Simulation summary

When rubidium trisulfide (010) covered by manganese selenide (100) is calculated with r2SCAN+rVV10 with HSE06 band edges, the valence-band offset (film minus the substrate) is 1.26 eV and the conduction-band offset (film minus the substrate) is 1.06 eV. We ran r2SCAN+rVV10 on PrMg(100) deposited on ZrRh3(100) and found that its work per unit area to separate the interface into two free surfaces is 4.05 J m-2, its shortest interatomic distance across the interface is 2.83 Å and its contact potential difference is -2.24 eV. When titanium(0001) deposited on barium magnesium niobate (0001) is calculated with r2SCAN+rVV10 (remark: this method failed a lab check: work of separation), the work per unit area to separate the interface into two free surfaces is 1.79 J m-2. We ran r2SCAN+rVV10 with HSE06 band edges on Fm-3m Au(110) on P63/mmc MnTe(0001) (remark: this method failed a lab check: a barrier's change between two metals on one substrate) and found that its n-type Schottky barrier is 0.942 eV and its p-type Schottky barrier is 0.123 eV. When Ba2ZnSb2(110) covered by CuScS2(11-20) is calculated with r2SCAN+rVV10 with HSE06 band edges, the valence-band offset (film minus the substrate) is -1.45 eV and the conduction-band offset (film minus the substrate) is -0.215 eV. When the interface of β-Ga1.25Al0.75O3 with β-In0.25Al0.75GaO3 (substrate: β-AlGaO3(−201)) is calculated with a dielectric-dependent hybrid with spin–orbit coupling, the conduction-band offset (second layer minus the first layer) is -0.124 eV, the theoretical E_g(first layer) is 5.99 eV and the theoretical E_g(second layer) is 5.64 eV. When the Pd impurity in Cu at T = 450 K is calculated with r2SCAN, the intergranular segregation free energy is -0.199 eV, the segregation energy at the most favorable site is -0.374 eV and the solute-induced volume change ΔV per solute atom is 4.03 Å3. We ran r2SCAN on the (100) surface of GaGeO3 (P21/c) and found that its ionization potential is 6.09 eV.